Q: What does DFT (PBE) give for trigonal Ni2CuSn (P3m1) (-4.5% biaxial strain in the (0001) plane, other dimensions held)?
A: The mean distance to the closest neighbouring atom is 2.474 Å, the shortest Sn nearest-neighbour distance is 2.463 Å and the longest center-to-vertex distance in the Sn coordination polyhedron is 2.972 Å.

Task: estimate the r2SCAN meta-GGA result for rhombohedral Zr4WC5 (R-3m) (+2% biaxial strain in the (0001) plane, other dimensions held).
Answer: mean distance to the closest neighbouring atom 2.332 Å, shortest C nearest-neighbour distance 2.258 Å and longest center-to-vertex distance in the C coordination polyhedron 2.383 Å

Task: estimate the DFT (PBEsol) result for cubic yttrium monoantimonide (Fm-3m) (on the lattice of YAs).
Answer: mean distance to the closest neighbouring atom 2.875 Å and average distance from the Sb site to its 6 nearest neighbors 2.875 Å

Q: What does DFT (PBEsol) give for monoclinic Au2PdIn3Sn6 (Cm) (+1.5% biaxial strain in the (100) plane, other dimensions held)?
A: The mean distance to the closest neighbouring atom is 2.821 Å, the shortest Au nearest-neighbour distance is 2.826 Å and the longest center-to-vertex distance in the Au coordination polyhedron is 2.992 Å.

Task: estimate the DFT (PBE) result for a sheet of GeSn3O4.
Answer: mean distance to the closest neighbouring atom 2.134 Å, vertical distance between the top and bottom atoms 2.361 Å, unit cell dimension a 4.137 Å, unit-cell edge length b 6.914 Å and average distance from the Ge site to its 4 nearest neighbors 2.118 Å

Task: estimate the DFT (PBEsol) result for monoclinic Pd3Co3Si2Ge (Pm) (+4.5% shear strain between [001] and [010]).
Answer: mean distance to the closest neighbouring atom 2.299 Å, shortest Si nearest-neighbour distance 2.200 Å and longest center-to-vertex distance in the Si coordination polyhedron 2.781 Å

Q: What does DFT (PBEsol) give for rhombohedral magnesium germanium nitride (R3m) (+1.6% biaxial strain in the (0001) plane, other dimensions held)?
A: The mean distance to the closest neighbouring atom is 1.891 Å, the shortest Mg nearest-neighbour distance is 2.013 Å and the longest center-to-vertex distance in the Mg coordination polyhedron is 2.158 Å.

Task: estimate the DFT (PBEsol) result for monoclinic Ga3NPAs (Cm) (+1% biaxial strain in the (001) plane, other dimensions held).
Answer: mean distance to the closest neighbouring atom 2.125 Å, shortest P nearest-neighbour distance 2.339 Å and longest center-to-vertex distance in the P coordination polyhedron 2.399 Å

Q: What does rev-vdW-DF2 give for monoclinic SnCdO2 (Cm) (on the lattice of SnGeO2)?
A: The mean distance to the closest neighbouring atom is 2.220 Å and the average distance from the Cd site to its 2 nearest neighbors is 2.287 Å.

Q: What does DFT (PBEsol) give for orthorhombic YGa3N4 (Pmmm) (on the lattice of YIn3N4)?
A: The mean distance to the closest neighbouring atom is 2.288 Å and the average distance from the Ga site to its 6 nearest neighbors is 2.331 Å.

Task: estimate the DFT (PBE) result for Al7As4Sb3 (R3m) (+1% biaxial strain in the (0001) plane, other dimensions held).
Answer: mean distance to the closest neighbouring atom 2.548 Å, shortest Al nearest-neighbour distance 2.495 Å and longest center-to-vertex distance in the Al coordination polyhedron 2.694 Å

Q: What does DFT (PBEsol) give for InGa2Al3N6 (P3m1) (-2.4% biaxial strain in the (11-20) plane, other dimensions held)?
A: The mean distance to the closest neighbouring atom is 1.894 Å, the shortest N nearest-neighbour distance is 1.842 Å and the longest center-to-vertex distance in the N coordination polyhedron is 2.132 Å.

Q: What does DFT (PBE) give for monoclinic CoPtPd2Si4 (Pm) (+1.5% uniaxial strain along [001], other dimensions held)?
A: The mean distance to the closest neighbouring atom is 2.387 Å, the shortest Pd nearest-neighbour distance is 2.427 Å and the longest center-to-vertex distance in the Pd coordination polyhedron is 2.927 Å.

Q: What does DFT (PBE) give for YMn6Sn6 (P6/mmm) (+2.4% uniaxial strain along [0001], other dimensions held)?
A: The mean distance to the closest neighbouring atom is 2.787 Å, the shortest Mn nearest-neighbour distance is 2.726 Å and the longest center-to-vertex distance in the Mn coordination polyhedron is 2.832 Å.

Q: What does DFT (PBE) give for rhombohedral In3AlAs4 (R3m) (+1.5% biaxial strain in the (0001) plane, other dimensions held)?
A: The mean distance to the closest neighbouring atom is 2.624 Å, the shortest As nearest-neighbour distance is 2.489 Å and the longest center-to-vertex distance in the As coordination polyhedron is 2.703 Å.

Q: What does DFT (PBEsol) give for rhombohedral WNb2Mo3Co7 (R3m) (+1.5% biaxial strain in the (11-20) plane, other dimensions held)?
A: The mean distance to the closest neighbouring atom is 2.491 Å, the shortest Co nearest-neighbour distance is 2.354 Å and the longest center-to-vertex distance in the Co coordination polyhedron is 2.878 Å.

Q: What does DFT (PBEsol) give for hexagonal TiMn2 (P63/mmc) (+3% uniaxial strain along [1-100], other dimensions held)?
A: The mean distance to the closest neighbouring atom is 2.449 Å, the shortest Ti nearest-neighbour distance is 2.742 Å and the longest center-to-vertex distance in the Ti coordination polyhedron is 2.925 Å.

Q: What does DFT (PBEsol) give for hexagonal NbVN2 (P-6) (+3% biaxial strain in the (0001) plane, other dimensions held)?
A: The mean distance to the closest neighbouring atom is 2.150 Å, the shortest Nb nearest-neighbour distance is 2.191 Å and the longest center-to-vertex distance in the Nb coordination polyhedron is 2.222 Å.

Q: What does DFT (PBEsol) give for tetragonal K2NiO2 (I4/mmm) (-3.6% biaxial strain in the (001) plane, other dimensions held)?
A: The mean distance to the closest neighbouring atom is 2.083 Å, the shortest K nearest-neighbour distance is 2.684 Å and the longest center-to-vertex distance in the K coordination polyhedron is 2.688 Å.

Task: estimate the DFT (PBE) result for rhombohedral Ti3C2 (R3m) (+3% biaxial strain in the (0001) plane, other dimensions held).
Answer: mean distance to the closest neighbouring atom 2.129 Å, shortest Ti nearest-neighbour distance 2.088 Å and longest center-to-vertex distance in the Ti coordination polyhedron 2.261 Å

Task: estimate the DFT (PBEsol) result for LiHS (Pmc21) (-3% uniaxial strain along [010], other dimensions held).
Answer: mean distance to the closest neighbouring atom 1.715 Å, shortest H nearest-neighbour distance 1.358 Å and longest center-to-vertex distance in the H coordination polyhedron 1.359 Å

Q: What does DFT (PBE) give for rhombohedral SnGeS2 (R-3m) (on the lattice of SnGeSe2)?
A: The mean distance to the closest neighbouring atom is 2.897 Å and the average distance from the S site to its 6 nearest neighbors is 2.930 Å.

Q: What does DFT-LDA give for trigonal Co2PtSi6 (P-3m1) (on the lattice of Co2NiSi6)?
A: The mean distance to the closest neighbouring atom is 2.218 Å and the average distance from the Pt site to its 8 nearest neighbors is 2.397 Å.

Task: estimate the DFT (PBEsol) result for monoclinic SnGe3Si2N8 (Pm) (+4.5% shear strain between [001] and [010]).
Answer: mean distance to the closest neighbouring atom 1.801 Å, shortest Sn nearest-neighbour distance 1.952 Å and longest center-to-vertex distance in the Sn coordination polyhedron 2.036 Å